First-principles data

According to HSE06, TiNb$_2$Ru$_4$Al (R$\bar{3}$m) (remark: without LO-TO splitting) has a highest optical phonon frequency at Γ of 311 1/cm.
At the SevenNet-l3i5 (machine-learned potential) level, YInRu$_2$O$_7$ (Imma) (remark: not the ground state; without LO-TO splitting) shows a highest optical phonon frequency at Γ of 598 1/cm.